{"compound": "B4 CaO with 2 Zn_Ca per 16 f.u.", "system": "one quasi-random cell, stress-free", "method": "r2SCAN+rVV10", "remark": "not checked against measurements; the wurtzite cell's phonons weren't tested", "energy relative to the rock-salt phase [meV per formula unit]": 190.1}